Computed values

crystal & case & method & remark & result \\
\hline
N-substituted diamond (Fd-3m, N/(N+C) = 0.781%, N content 1.4×10²¹ cm⁻³) & periodic dopant array, charge state q = 0, cell fixed to the undoped r2SCAN lattice, local symmetry 3m, no SOC & TASK on r2SCAN geometries & not checked against measurements & conduction band velocity renormalization v/v_undoped at the nominal Fermi level for one electron per dopant (corrected for Brillouin-zone folding) 0.99; spectral weight of the unfolded conduction band at the hypothetical E_F for n = N_dopant 79 %; N character of the conduction band at the Fermi level corresponding to one electron per dopant 2.7 %; host CB weight on the substitution site before doping (at E_F for one electron per dopant) 0.8 % \\
2H-MoS2 (space group P63/mmc) doped with 2.3×10²¹ cm⁻³ arsenic occupying 6.25% of the sulfur sites & layered bulk, periodic dopants (q = 0), undoped r2SCAN+rVV10 cell, w/o SOC & TASK on r2SCAN+rVV10 geometries & not checked against measurements; the band is ill-defined at some k-points; the mass is rough, as the band is strongly mixed & band velocity at E_F normalised to the undoped value after correction for band folding by the dopant array 0.95 \\
P-doped SiGe (F-43m, 6.25% of Ge sites substituted, 1.5×10²¹ cm⁻³) & chemically ordered alloy, periodic neutral impurities, r2SCAN lattice of the undoped host, spin-orbit coupling neglected & LAK on r2SCAN geometries & not checked against measurements & band velocity at E_F normalised to the undoped value after correction for band folding by the dopant array 0.98; fraction of spectral weight remaining in the unfolded band at the Fermi surface (FS) 93 %; P character of the band at the Fermi surface 7.2 %; fraction of the band on the replaced host atom prior to doping, at the Fermi surface 3.3 % \\
ZnO (P63mc) with Lu on 6.25% of the Zn sites (2.6×10²¹ cm⁻³) & periodic array of neutral dopants, at the undoped r2SCAN lattice, no spin-orbit coupling & r²SCAN & not checked against measurements & band velocity at E_F normalised to the undoped value after correction for band folding by the dopant array 1; fraction of spectral weight remaining in the unfolded band at the Fermi surface (FS) 97 %; Lu character of the band at the Fermi surface 2.9 %; fraction of the band on the replaced host atom prior to doping, at the Fermi surface 2.6 % \\
Te-doped GaN (P63mc, 2.08% of N sites substituted, 9.2×10²⁰ cm⁻³) & periodic dopants in the neutral charge state, lattice vectors of the r2SCAN-relaxed undoped host, spin-orbit effects omitted & HSE06 on r2SCAN geometries & not checked against measurements & band velocity at E_F normalised to the undoped value after correction for band folding by the dopant array 0.99; fraction of spectral weight remaining in the unfolded band at the Fermi surface (FS) 87 %; Te character of the band at the Fermi surface 0.6 %; fraction of the band on the replaced host atom prior to doping, at the Fermi surface 1.4 % \\
3C polytype of SiC (F-43m) in which arsenic substitutes for 1.56% of the carbon atoms (7.6×10²⁰ dopants per cm³) & periodic dopants in the neutral charge state, lattice vectors of the r2SCAN-relaxed undoped host, spin-orbit effects omitted & HSE06 on r2SCAN geometries & not checked against measurements & band velocity at E_F normalised to the undoped value after correction for band folding by the dopant array 1.02; fraction of spectral weight remaining in the unfolded band at the Fermi surface (FS) 92 %; As character of the band at the Fermi surface 1.9 %; fraction of the band on the replaced host atom prior to doping, at the Fermi surface 0.4 % \\
Nb-doped 2H-WSe2 (P63/mmc) with 3.12% of W sites substituted (5.0×10²⁰ cm⁻³) & layered bulk, periodic dopants (q = 0), undoped r2SCAN+rVV10 cell, w/o SOC & r2SCAN on r2SCAN+rVV10 geometries & not checked against measurements & band velocity at E_F normalised to the undoped value after correction for band folding by the dopant array 0.97; fraction of spectral weight remaining in the unfolded band at the Fermi surface (FS) 81 %; Nb character of the band at the Fermi surface 6.3 %; fraction of the band on the replaced host atom prior to doping, at the Fermi surface 2.3 % \\
F-43m InP host with tin incorporated at 3.12% of the indium lattice positions (6.1×10²⁰ cm⁻³) & non-SOC calculation, ordered array of charge-neutral dopants, undoped r2SCAN+rVV10 cell parameters & LAK on r2SCAN geometries & not checked against measurements; its carriers are neither clearly free nor bound & conduction band velocity renormalization v/v_undoped at the nominal Fermi level for one electron per dopant (corrected for Brillouin-zone folding) 0.95; spectral weight of the unfolded conduction band at the hypothetical E_F for n = N_dopant 94 %; Sn character of the conduction band at the Fermi level corresponding to one electron per dopant 6.1 %; host CB weight on the substitution site before doping (at E_F for one electron per dopant) 1.9 % \\
Se-doped InAs (F-43m, 6.25% of As sites substituted, 1.1×10²¹ cm⁻³) & non-SOC calculation, ordered array of charge-neutral dopants, undoped r2SCAN+rVV10 cell parameters & HSE06 on r2SCAN geometries & not checked against measurements & band velocity at E_F normalised to the undoped value after correction for band folding by the dopant array 1; fraction of spectral weight remaining in the unfolded band at the Fermi surface (FS) 95 %; Se character of the band at the Fermi surface 4.1 %; fraction of the band on the replaced host atom prior to doping, at the Fermi surface 3.0 % \\
F-43m InAs host with germanium incorporated at 3.12% of the arsenic lattice positions (5.6×10²⁰ cm⁻³) & non-SOC calculation, ordered array of charge-neutral dopants, undoped r2SCAN+rVV10 cell parameters & r²SCAN & not checked against measurements & band velocity at E_F normalised to the undoped value after correction for band folding by the dopant array 1.01; fraction of spectral weight remaining in the unfolded band at the Fermi surface (FS) 85 %; Ge character of the band at the Fermi surface 8.0 %; fraction of the band on the replaced host atom prior to doping, at the Fermi surface 2.3 % \\
carbon-doped Si3Ge (P-4m2) containing 2.5×10²⁰ cm⁻³ of substitutional C_Ge (2.08% of that sublattice) & chemically ordered alloy, periodic neutral impurities, r2SCAN lattice of the undoped host, spin-orbit coupling neglected & TASK on r2SCAN geometries & not checked against measurements & conduction band velocity renormalization v/v_undoped at the nominal Fermi level for one electron per dopant (corrected for Brillouin-zone folding) 0.98; spectral weight of the unfolded conduction band at the hypothetical E_F for n = N_dopant 98 %; C character of the conduction band at the Fermi level corresponding to one electron per dopant 0.8 %; host CB weight on the substitution site before doping (at E_F for one electron per dopant) 0.9 % \\
R3m-phase InGaZnO4 doped on the Zn site at Ta/(Ta + Zn) = 25 at.% (3.1×10²¹ Ta atoms/cm³) & crystalline, Ga and Zn in distinct layers, ordered neutral dopants, lattice constants fixed at pristine r2SCAN values, dopant site symmetry m, SOC neglected & LAK on r2SCAN geometries & not checked against measurements; another form is close in energy, and other methods may prefer it; the mass is rough, as the band is strongly mixed & band velocity at E_F normalised to the undoped value after correction for band folding by the dopant array 0.92 \\
Nb-doped β-Ga2O3 (C2/m, 4.17% of Ga sites substituted, 1.6×10²¹ cm⁻³) & neutral impurity under periodic boundary conditions, site surrounded by 6 O, site-symmetry group m (C_s), cell held at the undoped r2SCAN lattice, without spin-orbit coupling & r²SCAN & not checked against measurements; dopant states pin the Fermi level, so the carrier count is an estimate & band velocity relative to the undoped band's (corrected for the array's band folding, conduction band, at the level that 0.5 electrons per dopant would reach) 0.95; spectral weight kept by the unfolded band (conduction band, at the level that 0.5 electrons per dopant would reach) 90 %; share of the band on Nb (conduction band, at the level that 0.5 electrons per dopant would reach) 4.6 %; share of the band on the replaced atom before doping (conduction band, at the level that 0.5 electrons per dopant would reach) 2.2 % \\
4H-SiC:Ga (P63mc, [Ga] = 3.0×10²¹ cm⁻³, 6.25% of Si sites) & ordered neutral h-site dopants, 4 C neighbors, undoped-host lattice (r2SCAN), site sym. 3m, w/o SOC & r²SCAN & not checked against measurements; another form is close in energy, and other methods may prefer it; its carriers are neither clearly free nor bound & band velocity relative to the undoped band's (corrected for the array's band folding, valence band, at the level that one hole per dopant would reach) 0.87; spectral weight retained by the unfolded valence band at the level one hole per dopant would reach 58 %; share of the band on Ga (valence band, at the level that one hole per dopant would reach) 13 %; share of the band on the replaced atom before doping (valence band, at the level that one hole per dopant would reach) 1.7 % \\
indium-doped Si3Ge (P-4m2) containing 2.5×10²⁰ cm⁻³ of substitutional In_Ge (2.08% of that sublattice) & chemically ordered alloy, periodic neutral impurities, r2SCAN lattice of the undoped host, spin-orbit coupling neglected & TASK on r2SCAN geometries & not checked against measurements & band velocity at E_F normalised to the undoped value after correction for band folding by the dopant array 0.95; fraction of spectral weight remaining in the unfolded band at the Fermi surface (FS) 83 %; In character of the band at the Fermi surface 4.3 %; fraction of the band on the replaced host atom prior to doping, at the Fermi surface 0.7 % \\
Zn-doped GaN (P63mc, 1.39% of Ga sites substituted, 6.1×10²⁰ cm⁻³) & periodic dopants in the neutral charge state, lattice vectors of the r2SCAN-relaxed undoped host, spin-orbit effects omitted & r²SCAN & not checked against measurements; the mass is rough, as the band is strongly mixed & band velocity at E_F normalised to the undoped value after correction for band folding by the dopant array 0.86 \\